DFT results

| formula | symmetry | case | theory | remark | shortest W–Si distance among the neighbors of W and of its initial site [Å] | W–Si bond-stretching force constant (closest Si atom among the neighbours of W and of its original site) [eV/Å²] | d(W–C) for the 2 closest C neighboring W or its starting site [Å] | W–C stretching force constant for the 2 nearest C atoms among the neighbors of W and of its initial site [eV/Å²] | interatomic distance from W to each of its 2nd to 3rd nearest Si among the neighbours of W and of its original site [Å] | k_stretch(W–Si) for the 2nd–3rd nearest Si neighbouring W or its starting site [eV/Å²] |
|---|---|---|---|---|---|---|---|---|---|---|
| 4H-silicon carbide | P63mc, no. 186 | W_C defect, polytype 4H, h site, charge q = +2, relaxed off-site into a configuration resembling W_i–V_C | HSE06 | from a small supercell, whose images affect the defect strongly | 2.20 | 22.1 | 2.22 | 10.9 | 2.31 | 14.3 |